boundary diffusion of W in fcc Rh along the Σ11 (113)[11̄0] symmetric tilt boundary | r2SCAN (remark: this method missed its lab check) | energy of substitutional W relative to the lowest-energy W configuration there: 0.00 eV | E(W_Rh + V_Rh pair) − E(most stable W state there): 1.48 eV